DFT results

Q: What does r²SCAN+rVV10 give for the reaction O-AlMeCl* + H2O2 → O-AlCl(OMe)* + H2O (oxidant's insertion; following O-H* + AlMe2Cl → O-AlMeCl* + CH4; the grafted Al is bonded to one O and one OH of the surface) on α-cristobalite SiO$_2$(101) with a single-silanol surface concentration of 4.9 × 10¹⁴ cm⁻² (A$_{cell}$ = 1.63 nm²)?
A: The highest occupied level of the slab relative to the vacuum level before the reaction is -7.32 eV, the vacuum-aligned lowest empty level of the slab before the surface reaction is -1.82 eV, the top of the slab's occupied states referenced to vacuum after the step once any gaseous product has left is -6.81 eV and the E$_{LUMO}$ − E$_{vac}$ of the slab after reaction, with any gaseous byproduct removed is -1.88 eV.

Q: What does r²SCAN+rVV10 give for the etch step (*Si)GeH3 → *SiH + GeH2(g) (GeH2 leaving; once the site has reacted with 2 H2) on (100)-oriented Si$_{0.5}$Ge$_{0.5}$ with a 2×1 surface whose dimer atoms each carry one H (at the Ge initially coordinated to three H (1.53, 1.53, 1.54 Å) and one Si (2.40 Å), cleavage of its 1.53 and 2.40 Å bonds, 1.22 nm² surface cell) (remark: its k-points omit Γ, so the gap may be too wide; may include the relief of strain in an etched pit; one random arrangement of the alloy)?
A: The top of the slab's occupied states relative to vacuum at the end of the step, with any evolved gas removed is -5.09 eV and the vacuum-referenced energy of the slab's lowest unoccupied state after reaction and desorption of any volatile product is -3.26 eV.

Task: estimate the r²SCAN+rVV10 result for the etch step (*N)2SiF2 + HF(g) → (*N)SiF3 + *NH (HF breaking the Si-N back bond, with a neighbouring group of the surface as the proton's relay; once the site has reacted with 1 HF) on β-Si$_3$N$_4$(10$\bar{1}$0) (NH$_2$: 4.5 nm⁻², NH: 4.5 nm⁻²) (A$_{cell}$ = 1.32 nm²).
Answer: highest occupied level of the slab relative to the vacuum level before reaction -4.94 eV, LUMO level of the slab before the etch step (E$_{vac}$ = 0) -0.83 eV and out-of-plane dipole change per cell with the reaction products still adsorbed (relative to the surface before reaction, positive outwards) 0.05 e Å

Q: What does r²SCAN+rVV10 give for the reaction Si-H* + AlMe3 → Si-Me* + AlHMe2 (ligand's swap with surface hydrogen) on Si(100)-(2×1), with one H on each dimer atom (1.18 nm² cell) (remark: its k-points omit Γ, so the gap may be too wide)?
A: The highest occupied level of the slab relative to the vacuum level before the reaction is -5.25 eV, the vacuum-aligned lowest empty level of the slab before the surface reaction is -3.56 eV and the top of the slab's occupied states referenced to vacuum after the step once any gaseous product has left is -5.08 eV.

Q: What does r²SCAN+rVV10 give for the etch step (*Ge)GeCl3 → *GeCl + GeCl2(g) (GeCl2 leaving; once the site has reacted with 2 HCl) on (2×1) Ge(100) with one hydrogen atom chemisorbed on each atom of the surface dimers (A$_{cell}$ = 1.28 nm²) (remark: its k-points omit Γ, so the gap may be too wide; may include the relief of strain in an etched pit)?
A: The top of the slab's occupied states relative to vacuum at the end of the step, with any evolved gas removed is -5.13 eV and the vacuum-referenced energy of the slab's lowest unoccupied state after reaction and desorption of any volatile product is -3.63 eV.